MnIrZn in I4mm by r2SCAN -> ρ 12.54 g/cm^3, cohesion energy 4.28 eV/atom, electronic DOS g(EF) 0.286 per eV per atom